Simulation summary

ωB97X-D3(BJ) run on the product complex of the gas-phase ligand exchange Pt(CH3)2(cod) + AlCl3 → Pt(CH3)(cod)Cl + Al(CH3)Cl2, singlet; cod: 1,5-cyclooctadiene finished: Pt-C internuclear distance for the bond broken in going from reactants to products = 5.10 Å, Mayer bond order (MBO) of the Pt–C bond cleaved during the reaction = 0.00, Al-Cl internuclear distance for the bond broken in going from reactants to products = 2.29 Å, Mayer bond order (MBO) of the Al–Cl bond cleaved during the reaction = 0.67, Pt-Cl bond distance (bond that forms during the reaction) = 2.40 Å, Pt-Cl MBO (bond formed on reaction) = 0.44
PBE0-D3(BJ) run on gaseous Pt(CO)3 finished: interatomic distance between the central platinum atom and the carbon atom of the ligand = 1.922 Å, intrinsic atomic orbital charge on the central Pt = 0.50 e, Bader charge of the central Pt atom = 0.29 e
ωB97X-D3(BJ) run on gas-phase insertion Pt(MeCp)(CH3)3 + SiH2 → Pt(SiH2CH3)(MeCp)(CH3)2 finished: platinum–carbon distance across the broken bond in the product = 3.45 Å, Pt–C Mayer bond order in the product (broken bond) = 0.00, interatomic distance R(Pt-Si) of the newly created bond in the product = 2.29 Å, Mayer bond order of the product's new platinum–silicon bond = 0.93, interatomic distance R(Si-C) of the newly created bond in the product = 1.88 Å, Mayer bond order of the product's new silicon–carbon bond = 1.10
ωB97X-D3(BJ) run on product complex of the gas-phase protolysis Pt(MeCp)(CH3)3 + HCOOH → Pt(HCOO)(CH3)3 + MeCpH, singlet; MeCpH: 1-methylcyclopentadiene finished: Pt-C internuclear distance for the bond broken in going from reactants to products = 2.54 Å, Mayer bond order (MBO) of the Pt–C bond cleaved during the reaction = 0.45, H-O internuclear distance for the bond broken in going from reactants to products = 4.07 Å, Mayer bond order (MBO) of the H–O bond cleaved during the reaction = 0.00, Pt-O bond distance (bond that forms during the reaction) = 2.24 Å, Pt-O MBO (bond formed on reaction) = 0.59